crystal & case & method & remark & result \\
\hline
SiClN(CH₃)₂(a) → N(CH₃)₂(a) + SiCl(a), NiSi(111), Ni/Si termination & - & harmonic transition-state theory on optB88-vdW//rev-vdW-DF2 & the same calculation in rev-vdW-DF2 missed its lab check on barriers; the surface itself rearranges; the saddle has no imaginary mode on a rigid slab; the barrier may be too low, as DFT didn't follow the whole path & lg(k_fwd/s⁻¹) at 200 °C 8.6; lg(k_fwd/s⁻¹) at 300 °C 9.3; lg(k_fwd/s⁻¹) at 400 °C 9.9 \\
the reaction Al(CH3CH(CH2)CH3)3I* → Al(CH3CH(CH2)CH3)2I* + CH3CH(CH2)CH3* on Al-terminated Al3Ta(110) & - & harmonic transition-state theory on r²SCAN+rVV10//rev-vdW-DF2 & the same calculation in rev-vdW-DF2 missed its lab check on barriers; only an estimate, as no saddle converged & lg(k_fwd/s⁻¹) at 200 °C 5.3; lg(k_fwd/s⁻¹) at 300 °C 6.4; lg(k_fwd/s⁻¹) at 400 °C 7.2; log10 kb (s⁻¹ per site, unit coverages) at 300 °C 2.4 \\
SiOC(CF₃)(CHC(CF₃)(O))* on Ir(111) & - & rev-vdW-DF2 & this method missed its lab check; some starts fell apart, so it may be short-lived & E_f vs. H₂O(g), CH₄(g), SiH₄(g), HF(g) and H₂(g) 6.62 eV \\
an interstitial O2 molecule in amorphous In-Ga-Zn oxide (In:Ga:Zn = 1:3:6) & at a site beside a void where it rests at charge 0 as a triplet O2 molecule, with O bonded to no metal, and O bonded to no metal, Fermi level at the conduction band minimum, against O2 gas & HSE06 & a learned potential made the glass; not checked against measurements, and a related check on crystals missed; without dispersion; one site in one model & formation energy of the defect in the 0 charge state 1.01 eV \\
4H-SiC(0001) with a full monolayer of hydrogen atop the surface silicon atoms & surface Si atom (bonded to 3 C, and to C of the adsorbate; level with the adsorbate-free surface's top heavy atom) beside reacted CF2 (turned into CHF2 (with H from the slab, on Si)), coverage 1.02 per nm² & r²SCAN+rVV10 & other products may be lower & silicon–carbon bond length 1.88 Å; silicon–carbon bond distance to the adsorbate 1.94 Å \\
gas-phase dissociative ionization e⁻ + HfCl3(SMe) → HfCl3⁺ + SMe + 2 e⁻ & - & r²SCAN-D4//ωB97X-D3(BJ) & not checked against measurements & 0 K thermochemical threshold energy 11.59 eV \\
isolated neutral Li–N atom pair & lowest electronic state found, relative to the separate atoms & scalar-relativistic MP2 & not checked against measurements & potential energy of interaction with the atoms 1.2 Å apart 2.239 eV; potential energy of interaction with the atoms 1.3 Å apart 0.655 eV; potential energy of interaction with the atoms 1.4 Å apart -0.305 eV; potential energy of interaction with the atoms 1.5 Å apart -0.847 eV \\
TiO₂ with a rutile-type crystal structure & (110) film at +0.5% biaxial strain, space group Imma, the ideal rutile cell's axes a ≤ b & r²SCAN+rVV10 & not checked against measurements; its symmetry isn't settled & unit-cell dimension a 4.590 Å; unit-cell edge length b 4.590 Å; c-axis length 2.965 Å; Vf.u. 31.24 Å3; largest absolute difference between a cell angle and 90° 0.4 degrees \\
second intermediate of Si-O bond breaking in the aqueous etching of SiO₂ by NH₃ (modeled with the Si(OSiH₃)₃-OH cluster) & 3 further explicit waters, etchant at 1 mol/L, associative path; at this point: adduct & B3LYP-D4/C-PCM & - & distance between the central Si and the leaving O 1.745 Å; Si–N distance to the incoming group 1.971 Å; new bond–leaving group bond angle 175 degrees \\
molybdenum (321) surface with adsorbed CH₃O & 1.11 nm² cell & r²SCAN+rVV10//rev-vdW-DF2 & - & Ē_f per adsorbate (θ = 0.9 nm⁻², zero of energy: CH₄(g), H₂O(g), H₂(g)) -0.89 eV; Ē_f per adsorbate (θ = 3.6 nm⁻², zero of energy: CH₄(g), H₂O(g), H₂(g)) -0.89 eV; Ē_f per adsorbate (θ = 5.4 nm⁻², zero of energy: CH₄(g), H₂O(g), H₂(g)) -0.85 eV; Ē_f per adsorbate (θ = 8.1 nm⁻², zero of energy: CH₄(g), H₂O(g), H₂(g)) -0.63 eV; Ē_f per adsorbate (θ = 9.0 nm⁻², zero of energy: CH₄(g), H₂O(g), H₂(g)) -0.53 eV; Ē_f per adsorbate (θ = 10.8 nm⁻², zero of energy: CH₄(g), H₂O(g), H₂(g)) -0.26 eV \\
SiH3(NMe2) adsorbed on α-cristobalite SiO2(101) with 4.9 Si-CH3 per nm² & coverage 0.61 per nm², intact & r²SCAN+rVV10 & - & minimum nonbonded N(ads)···H(surf) distance 2.34 Å; largest Si-H bond length change, adsorbed minus free molecule -0.012 Å \\
CoSi₂ & (111) surface, fluorite structure, unreconstructed, terrace ending in a whole Si-Co-Si layer & LDA on rescaled PBEsol geometries & not checked against measurements & workfunction 5.27 eV \\
hydroxylated (1̄11) face of monoclinic-phase HfO₂ with singly coordinated OH at 2.3 nm⁻² and bridging OH at 2.3 nm⁻² & band of the O-H stretch of OH bonded to Hf (one mode per cell) at the reacting site after the step Mo(CO)6 → Mo(CO)5* + CO, 1.3 nm² cell & rev-vdW-DF2 & not checked against measurements; the product may have lower forms & per-cell infrared absorption intensity for light polarized normal to the surface 8.0 km/mol \\
gas-phase dissociative ionization e⁻ + MoCpF → MoF + Cp⁺ + 2 e⁻ & - & PBE0-D3(BJ)//ωB97X-D3(BJ) & not checked against measurements & 0 K thermochemical threshold energy 12.16 eV \\
Sn at the Σ7 (21-30)[0001] symmetric tilt grain boundary in hcp Ru & 1.64 solute atoms per nm² & r2SCAN & this method missed its lab check & segregation energy at the most stable site, relative to the most stable site in bulk Ru (negative = bound) -1.57 eV \\
amorphous Ga-Zn oxide (Ga:Zn = 1:1) & Zn atom (bonded to 4 O; to 5 O without the defect; 2.90 Å from the defect) at an O vacancy holding two H (charge +2; as one H on metal and a hydroxyl; the missing O was bonded to 2 Ga and 2 Zn; nearest metals Ga at 1.8 Å, Zn at 2.6 Å, Zn at 2.9 Å, Ga at 3.0 Å and Zn at 3.1 Å) & r2SCAN & not checked against measurements; a learned potential made the glass; without the cell's charged background, about 0.2 eV higher per unit of positive charge; with the core hole its sign may differ & initial-state Zn 1s core-level shift (CLS) from the mean Zn binding energy in the defect-free film 0.15 eV; initial-state ΔBE(Zn 1s) vs. the same atom without the defect 0.20 eV \\